Formula	Symmetry	Case	Functional	Result
half-Heusler HfIrAs	F-43m	-	DFT-r2SCAN	states at Fermi level with spin-orbit coupling 0.00 per eV per atom
SnHf₂P	P6₃/mmc, hexagonal	119Sn Mössbauer spectroscopy	DFT-r2SCAN	isomer shift against CaSnO3 or SnO2 (Sn) 1.92 mm/s; quadrupole splitting (Sn) 1.66 mm/s; field gradient Vzz (Sn) -20.0 ×10²¹ V/m²; field gradient's asymmetry (Sn) 0.00